DFT results

Formula	Space group	System	Functional	Result
Ir2TaZrSi2	Pmn21	neutral iridium-on-zirconium antisite defect, calculated in a cell of 24 atoms	PBE	density of states within about 0.4 eV of the Fermi level 0.482 states/eV per atom
rutile TiO2	P42/mnm	Bi substituting for Ti, 1 in 8	PBEsol	substitution energy 7.13 eV